Computed values

Task: estimate the ωB97M-V//ωB97X-D3(BJ) result for gaseous FeCp⁻ (anion of: (cyclopentadienyl)iron).
Answer: spin multiplicity of the ground state 5

Q: What does ωB97M-V//PBE0-D3(BJ) give for the gas-phase reaction AlCl3(PMe3) → AlCl3 + PMe3 (remark: this method missed its lab check)?
A: The bond dissociation energy at 298 K (as an enthalpy) is 147.6 kJ/mol, the ΔG (298 K, 1 bar) is 101 kJ/mol, the ΔG (500 K, 1 bar) is 66 kJ/mol and the ΔG (700 K, 1 bar) is 32 kJ/mol.

Q: What does harmonic transition-state theory on RPBE//rev-vdW-DF2 give for the carbon-depositing step CCHCHCC* → CHCHCC* + C* on mixed aluminum/rhodium-terminated RhAl(110) (remark: the barrier may be too low, as DFT didn't follow the whole path)?
A: The log₁₀ of the forward rate constant k$_{f}$ (s⁻¹) at 200 °C is -7.5, the log₁₀ of the forward rate constant k$_{f}$ (s⁻¹) at 300 °C is -3.9, the log₁₀ of the forward rate constant k$_{f}$ (s⁻¹) at 400 °C is -1.3 and the log10 of the backward rate constant in site⁻¹ s⁻¹ at 300 °C and unit coverages is 8.6.

Task: estimate the RPBE//r2SCAN+rVV10 result for the reaction Hf(OCH3)3* + F* + CH3OH(g) → Hf(OCH3)4* + HF(g) at a top Hf atom (originally bonded to already come out onto the surface, 6.3 Å from its site, and has 6 F) on F-terminated m-HfO$_{2}$($\bar{1}$11) (18.3 F nm⁻²) (in a rebuilt form of the surface, 1.31 nm² cell) (remark: not checked against measurements; includes a rearrangement of the surface; the surface has many rebuilt forms, and lower ones may exist; the surface is metastable, as it has a lower form).
Answer: ligand uptake energy (negative = exothermic) 0.76 eV

Q: What does r2SCAN+rVV10 give for one Ca atom on ideal, vacancy-free freestanding monolayer graphene (where it lands)?
A: The atoms-in-molecules (AIM) charge on Ca is 0.85 e and the shortest Ca-C distance is 2.71 Å.

Task: estimate the r2SCAN + transition-state theory result for amorphous gallium zinc oxide (Ga:Zn = 1:2 in atomic ratio) with interstitial hydrogen (156-atom sample no. 4) (remark: a learned potential made the glass; the activation energy is too high, to judge by measurements).
Answer: log₁₀(D / cm² s⁻¹) in charge state +1 at 100 °C -18.2, log₁₀(D / cm² s⁻¹) in charge state +1 at 200 °C -14.6, log₁₀(D / cm² s⁻¹) in charge state +1 at 300 °C -12.3 and log₁₀(D / cm² s⁻¹) in charge state +1 at 400 °C -10.6

Q: What does r2SCAN on r2SCAN+rVV10 geometries give for a W atom (in C8H18N2W; bonded to 2 N, and to 2 O of the surface) of the adsorbed product of the step O-H* + O-W(NtBu)2(NMe2)* → (O)2W(NtBu)2* + HNMe2 (earlier: W(NtBu)2(NMe2)2 binds at O-H and loses NMe2 as HNMe2) on OH-terminated amorphous SiO$_{2}$ (4.1 OH nm⁻²) (coverage 0.69 per nm²) (remark: one small patch, and a learned potential made the glass; the surface is metastable, as it has a lower form; the product may have lower forms)?
A: The Bader effective charge of tungsten in the ground state is 2.53 e, the atoms-in-molecules (AIM) charge on W with the core vacancy present and its charge counted is 2.33 e and the change in adsorbate Bader electron population from the ground state to the core-hole state (overestimates electron transfer) is 0.33.

Task: estimate the r²SCAN result for Al substituting for Ga neighboring interstitial H in monoclinic Ga$_{2}$O$_{3}$ (charge +1, on the Ga site with 6 O at 1.94 to 2.08 Å, atom: O with 1 H at 0.98 Å and 3 Ga at 1.94 to 2.14 Å, 1.0 Å from the defect).
Answer: ground-state partial charge on oxygen from Bader analysis -1.31 e and Bader charge difference Δq of O (defective minus pristine crystal) -0.01 e

Task: estimate the r²SCAN result for Ru substituting for Y in monoclinic YAl$_{3}$N$_{4}$ (space group Cm) (an ordered alloy).
Answer: shortest Ru–N separation, defect charge +1 1.94 Å, Ru displacement from the ideal lattice site, charge state +1 0.15 Å, shortest Ru–N separation, defect charge 0 2.02 Å and Ru displacement from the ideal lattice site, charge state 0 0.11 Å

Q: What does rev-vdW-DF2 give for CH$_{3}$-covered Ru/Si-terminated RuSi(110) in the CsCl structure (0.97 nm² cell) (remark: the surface itself rearranges; a forced packing, past saturation)?
A: The work function at an adsorbate density of 11.3 nm⁻² is 4.22 eV, the Δq$_{Bader}$ per adsorbate (mean, negative for electron gain) at 11.3 nm⁻² is -0.51 e, the work function at an adsorbate density of 12.3 nm⁻² is 4.28 eV and the Δq$_{Bader}$ per adsorbate (mean, negative for electron gain) at 12.3 nm⁻² is -0.51 e.

Task: estimate the rev-vdW-DF2 on r2SCAN+rVV10 geometries result for one Na atom on free-standing pristine monolayer 1H-MoS2, at 4% biaxial tension (remark: not checked against measurements).
Answer: energy barrier for passing through the monolayer from the landing site 5.58 eV

Task: estimate the PBE0-D3(BJ)/SMD//B3LYP-D4 with 12 explicit outer waters result for the aqueous equilibrium [WO3(OH)]⁻ + C2H5NO2 ⇌ [WO2(C2H4NO2)(OH)2]⁻ (ligand, in any protonation state: glycinate) (remark: not checked against measurements, and ωB97M-V/SMD's mean absolute error on binding constants is 1.8 log units).
Answer: logarithmic equilibrium constant log K at 25 °C 0.4

Q: What does RPBE + transition-state theory with r2SCAN vibrations give for interstitial Ir in IrAl (space group Pm-3m) (remark: the same calculation in r2SCAN missed its lab check on diffusion in compounds)?
A: The log10 D$_{d}$ (D$_{d}$ in cm²/s, diffusivity of the defect itself, T = 300 °C) is -6.9.

Task: estimate the ωB97X-D3(BJ) result for gaseous TiOI2⁺ (doublet, rearranged, cation of: diiodooxotitanium).
Answer: Hirshfeld partial charge on titanium 0.80 e, Hirshfeld partial charge on oxygen -0.26 e, Hirshfeld charge on each I atom 0.23 e, net Hirshfeld spin population at the Ti site 0.03, net Hirshfeld spin population at the O site 0.00 and integrated spin density on each I atom (Hirshfeld partitioning) 0.49

Q: What does PBE0-D3(BJ)//ωB97X-D3(BJ) give for the gas-phase dissociative ionization e⁻ + PdCl → Pd⁺ + Cl + 2 e⁻ (remark: not checked against measurements; includes a large, rough spin-orbit shift)?
A: The thermodynamic threshold energy at 0 K is 11.26 eV.

Q: What does RPBE give for the Σ67(972)[$\bar{1}$11] symmetric tilt grain boundary of fcc Rh (remark: not checked against measurements)?
A: The separation energy is 2.98 J m⁻².

Task: estimate the ωB97X-D3(BJ) result for the SiH(CH$_{3}$)$_{3}$ + AlH$_{3}$ → SiH$_{2}$(CH$_{3}$)$_{2}$ + AlH$_{2}$(CH$_{3}$) TS (ligand exchange, gas phase) (singlet path).
Answer: r(Si–C) for the bond being broken 2.35 Å, MBO(Si–C) for the breaking bond 0.47, r(Al–H) for the bond being broken 1.65 Å, MBO(Al–H) for the breaking bond 0.48, d(Si–H) of the forming bond 1.70 Å and Mayer bond order of the developing silicon–hydrogen bond 0.40

Q: What does harmonic transition-state theory on rev-vdW-DF2 give for the reaction TiCl4* + SiI3* → TiCl3* + SiClI3* on Si-terminated TiSi(210) (axes b < c < a) (remark: this method missed its lab check on barriers; an adsorbate has partly split; close to its periodic image, so may depend on the cell's size; only an estimate, as no saddle converged)?
A: The log10 of the forward reaction rate per site in s⁻¹ at unit coverages and 200 °C is -3.9, the log10 of the forward reaction rate per site in s⁻¹ at unit coverages and 300 °C is -1.0, the log10 of the forward reaction rate per site in s⁻¹ at unit coverages and 400 °C is 1.1 and the log10 of the backward rate constant in site⁻¹ s⁻¹ at 300 °C and unit coverages is 2.9.

Q: What does ωB97M(2)//PBE0-D3(BJ) give for the gas-phase reaction Te(SiMe3)2 + NH3 → Te(SiMe3)(NH2) + SiHMe3 (remark: not checked against measurements)?
A: The ΔH$_{rxn}$ at 298 K is 135.0 kJ/mol.

Task: estimate the transition-state theory on r2SCAN+rVV10 result for the etch step CH3Cl(g) → CH3 (on 1 Ir) + Cl (on 1 Ir) (CH3Cl breaking its C-Cl bond) on bare IrO2(110) (1.20 nm² cell) (remark: not checked against measurements).
Answer: log10 of the rate coefficient in s⁻¹ for crossing the activation barrier from the adsorbed state, 25 °C -1.2, log10 of the rate coefficient in s⁻¹ for crossing the activation barrier from the adsorbed state, 250 °C 4.4 and log10 of the rate coefficient in s⁻¹ for crossing the activation barrier from the adsorbed state, 600 °C 7.5

Task: estimate the ωB97X-D3(BJ) result for the transition state of the gas-phase reaction RuCp2 + Si(NH2)4 → Ru(NH2)Cp + Si(NH2)3(cyclo[CHCHCHCHCH]) (singlet path, step 2 of 2; second reactant: a molecular model of an amino group; surface modeled: silicon nitride) (remark: another of the model's groups binds in the highest saddle, which may lie too low).
Answer: imaginary-mode wavenumber (magnitude) 45 cm-1, Ru–N bond length (additional bond between the reactants) 2.17 Å, Mayer bond order of the additional Ru–N bond between the two reactants 0.40 and Hirshfeld charge of the first reactant fragment 0.07 e

Q: What does detailed balance with unit sticking on optB88-vdW//rev-vdW-DF2 give for HF on the mixed nickel/silicon-terminated NiSi (111) surface (remark: the same calculation in rev-vdW-DF2 missed its lab check on binding energies)?
A: The base-10 logarithm of the desorption rate constant in s⁻¹ at 200 °C is 11.5, the base-10 logarithm of the desorption rate constant in s⁻¹ at 300 °C is 11.8 and the base-10 logarithm of the desorption rate constant in s⁻¹ at 400 °C is 12.0.

Q: What does r2SCAN with semicore states give for an O atom (bonded to 1 In and 3 Zn at 1.91 to 2.11 Å) in amorphous In-Ga-Zn oxide (In:Ga:Zn = 2:1:2) (defect-free, quenched sample 3) (remark: such values missed their lab check; a learned potential made the glass)?
A: The ¹⁷O quadrupole coupling constant (C_Q) is -1.27 MHz.

Task: estimate the RPBE result for the exchange of a solute Hf atom with a neighboring Nb vacancy in cubic Nb (space group Im$\bar{3}$m) (2.86 Å jump with fractional vector 0.5, 0.5, 0.5) (remark: not checked against measurements).
Answer: forward hop barrier 0.45 eV

Task: estimate the r2SCAN+rVV10 result for a surface Si atom (bonded to 3 Si, and to I of the adsorbate; 0.4 Å below the adsorbate-free surface's top heavy atom; one of 2 alike) beside intact adsorbed HfI4 on bare Si(100), with buckled dimers (p(2×2)) (coverage 0.85 per nm²).
Answer: smallest bond length d(Si–Si) 2.34 Å, longest Si-Si bond distance 2.40 Å and Si–I bond length to the adsorbate 2.57 Å

Q: What does ωB97M-V//ωB97X-D3(BJ) give for dissociative electron attachment to gas-phase WH$_{2}$ yielding WH⁻ + H (remark: not checked against measurements)?
A: The thermodynamic threshold energy at 0 K is 1.92 eV.

Task: estimate the PBEsol ΔSCF on r2SCAN+rVV10 geometries result for a surface Mo atom (bonded to 2 O and 10 Mo, and to O of the adsorbate; 1.1 Å below the adsorbate-free surface's top heavy atom; Mo-O 2.03 to 2.09 Å, Mo-Mo 2.67 to 3.15 Å, Mo-adsorbate O 2.27 Å) beside intact adsorbed hexafluoroacetylacetone (enol) on Mo(110)-(2×1) with 0.5 ML of O in threefold hollow sites (coverage 0.89 per nm²) (remark: its lab check passed, but had no case like this; at best metastable, as a reacted form is lower).
Answer: binding energy of the Mo 3d5/2 photoemission line (zero at the Fermi level, calibrated using one measured line) 228.29 eV and Mo 3d5/2 chemical shift referenced to the substrate's own Mo 3d5/2 line 0.40 eV

Task: estimate the harmonic transition-state theory on r2SCAN+rVV10//rev-vdW-DF2 result for dissociation of adsorbed CH$_{3}$N(CH)CHCHN(CH$_{2}$)CH$_{2}$ into adsorbed CH$_{3}$N(C)CHCHN(CH$_{2}$)CH$_{2}$ and an adsorbed H atom on Ni-terminated δ-Ni$_{2}$Si(100) (axes b < a < c) (remark: the same calculation in rev-vdW-DF2 missed its lab check on barriers).
Answer: log₁₀ of the forward rate constant k$_{f}$ (s⁻¹) at 200 °C 4.9, log₁₀ of the forward rate constant k$_{f}$ (s⁻¹) at 300 °C 6.3, log₁₀ of the forward rate constant k$_{f}$ (s⁻¹) at 400 °C 7.4 and log10 of the backward rate constant in site⁻¹ s⁻¹ at 300 °C and unit coverages 7.7

Q: What does r2SCAN+rVV10 give for an inhibitor layer of pyrrole (bound by pyrrole → C4H4N* + ½ H2) on clean tungsten (110) surface (1.48 nm² cell, 0.7 molecules per nm²)?
A: The work function is 4.29 eV.

Task: estimate the r2SCAN on r2SCAN+rVV10 geometries result for a C atom (bonded to 2 F and C, and to O of the surface) of intact adsorbed hexafluorobutadiene on Ir(111), with a quarter layer of O in fcc hollows (2×2) (coverage 0.98 per nm²) (remark: at best metastable, as a reacted form is lower; a bond of the surface opens).
Answer: Bader effective charge of carbon in the ground state 1.83 e, atoms-in-molecules (AIM) charge on C with the core vacancy present and its charge counted 0.69 e and change in adsorbate Bader electron population from the ground state to the core-hole state (overestimates electron transfer) 1.27

Task: estimate the r²SCAN result for a Zn atom (neighbours O at 1.88, 1.92, 1.99 and 2.20 Å; nearest metal Zn at 2.62 Å; 4.67 Å from the defect) at an O vacancy (charge +1; the missing O was bonded to 5 Zn; nearest metals Zn at 2.2 Å, Zn at 2.2 Å, Zn at 2.3 Å, Zn at 2.4 Å and Zn at 2.7 Å) in amorphous Ga-Zn oxide (Ga:Zn = 1:5) (remark: a learned potential made the glass; it may ionize in a larger cell; this form is never the stable one in HSE06).
Answer: l = 0 component of the spin population in the atom's PAW augmentation sphere 0.003 electrons, p-projected spin density integrated over the atomic PAW sphere 0.003 electrons and d-projected spin population within the atomic PAW sphere 0.003 electrons

Q: What does r²SCAN give for an O atom (bonded to 3 Ga; 2.90 Å from the defect) at an O vacancy holding one H (charge -1; as H on metal; the missing O was bonded to 3 Ga; nearest metals Ga at 1.9 Å, Ga at 1.9 Å, Ga at 2.3 Å, Zn at 3.2 Å and Ga at 3.3 Å) in amorphous Ga-Zn-O with Ga:Zn = 2:1 (remark: such values missed their lab check; a learned potential made the glass; metals trap two of the electrons, and in HSE06 such forms are almost never as stable as charge +1)?
A: The ¹⁷O quadrupole coupling constant (C_Q) is 5.44 MHz and the quadrupolar asymmetry is 0.56.